Computed values

compound & system & functional & normal kinetic energy of the Si atom at 52.84 fs [eV] & normal kinetic energy of the Si atom at 64.84 fs [eV] & normal kinetic energy of the Si atom at 79.84 fs [eV] & normal kinetic energy of the Si atom at 97.84 fs [eV] & normal kinetic energy of the Si atom at 120.34 fs [eV] \\
\hline
Si(111), with one OH on each top Si atom & recoil ejection of Si from the surface, kick along the outward normal to the Si atom, which has 4 Si-Si bonds to the surface and lies 2.92 Å below the highest atom, 1.15 nm² cell at 0 K, one trajectory after a recoil of 13.62 eV & r²SCAN molecular dynamics & 2.79 & 1.91 & 1.25 & 0.85 & 0.66 \\